Calculated properties

When a (001) slab of tetragonal gamma-lithium aluminum oxide (6.3 Å slab) is calculated with revTPSS, the electron affinity is 2.30 eV.

When Ge substituting for In in ScInN2 (space group R-3m) (under -2% of biaxial strain in the (0001) plane ({111} on the underlying cubic axes), 1 in 7) is calculated with r²SCAN+rVV10 (remark: doubtful: it includes the strain energy of another functional's geometry), the substitution energy is 1.64 eV.

When copper-site lithium (LiCu) in lanthanum cuprate (space group Cmce) (1 out of 4) is calculated with r²SCAN+SOC, the density of states within about 0.4 eV of the Fermi level is 0.100 states/eV per atom.

When a (100) slab of KCu3S2 (space group C2/m) (13.2 Å slab) is calculated with LAK, the ionization energy is 3.40 eV.

When a neutral lithium monovacancy (VLi) (next to 3 Br and 1 I) in Li2BrI (space group P3m1) (supercell of 36 atoms) is calculated with r²SCAN+D3(BJ), the computed widest gap near the Fermi level is 4.996 eV and the computed gap between filled and empty levels is 0.000 eV.

We ran DFT (PBE) on a neutral selenium monovacancy (VSe) in a sheet of ZrSnS2Se2 (supercell size: 36 atoms, reference: pure elements) and found that its defect formation energy is 0.41 eV.

We ran PET-OMat-S (machine-learned potential) on the (11-20) surface of AlBN2 (space group R3m) (7.2 Å film) and found that its surface energy is 1.15 J/m2.

We ran DFT (PBEsol) on tin-site zinc (ZnSn) (site 2 of 2) in AgCu2Sn (space group Pmm2) (12.5% Zn-doped) and found that its lattice constant a is 4.440 Å, its lattice constant b is 5.581 Å, its lattice constant c is 4.884 Å, its mean distance from the doped site to its 12 nearest neighbours is 2.707 Å and its change in volume per atom is -1.723 %.

We ran DFT (PBEsol) on TaMoN2 (space group P-6) and found that its lattice constant a is 5.139 Å and its lattice constant c is 5.727 Å.

When CaZrSi2 (space group Amm2) is calculated with DFT (PBEsol) (remark: doubtful: it includes the strain energy of another functional's geometry), the energy of formation is -0.64 eV/atom.

When the (010) surface of HfZrSi2 (space group Pmc21) (5.3 Å film) is calculated with DFT (PBE), the work function is 3.98 eV.

When tungsten-site vanadium in tungsten(VI) oxide (space group Cmcm) (1 out of 8) is calculated with PET-OMAD-S (machine-learned potential) (remark: doubtful: the cells may differ in a second way, such as a distortion that only some of them made, so their differences needn't come from the stated change), the substitution energy is 1.26 eV.

When SrAgAs (space group P63/mmc) is calculated with DFT (PBE), the computed band gap is 0.00 eV.

When a (111) slab of Al3Ni (space group Pm-3m) (8.9 Å slab) is calculated with r²SCAN+rVV10 (remark: doubtful), the density of states within about 0.2 eV of the Fermi level is 0.411 states/eV per atom.

We ran rVV10 on a freestanding sheet of orthorhombic antimony triselenide (N = 2 layers) and found that its computed band gap is 0.72 eV. As measured, bulk Sb2Se3 (Pnma) has a band gap of 1.2 eV (300 K).

We ran DFT (PBEsol) on the (11-20) surface of HgZn2Te3 (space group P3m1) (4.4 Å film) and found that its computed band gap is 1.85 eV.

When YRe2GeC (space group Cmcm) is calculated with PET-MAD-S 1.6 (machine-learned potential), the energy of formation is -0.38 eV/atom.

When N substituting for O in ZnO (space group F-43m) (6.25% N) is calculated with DFT (PBEsol) (remark: doubtful), the net spin moment of the cell is 0.082 μB and the largest spin moment on one atom is 0.022 μB.

We ran DFT (PBEsol) on a neutral nitrogen monovacancy (VN) (next to 1 Ge and 2 Si) in GeSi5N8 (space group I-4) (supercell size: 28 atoms, reference: pure elements) (remark: doubtful) and found that its defect formation energy is 4.26 eV.

We ran DFT-LDA on a freestanding sheet of γ-indium monoselenide (layer number N = 1) and found that its ionization energy is 6.20 eV.

We ran DFT (PBE) on the (10-10) surface of RbC8 (space group P6/mmm) (4.3 Å film) and found that its density of states within about 0.2 eV of the Fermi level is 0.202 states/eV per atom.

We ran DFT (PBE) on zirconium-site aluminum (AlZr) (4-fold site) in zirconium(IV) nitride (space group Fd-3m) (16.7% Al-doped) (remark: doubtful) and found that its net spin moment of the cell is 0.960 μB.

We ran DFT (PBEsol) on LaBiScAlO6 (space group R3) and found that its mean electron mass is 0.50 m_e.

We ran r2SCAN meta-GGA on boron-site phosphorus (PB) in ThB2C (space group R-3m) (1 out of 12) and found that its substitution energy is 0.94 eV.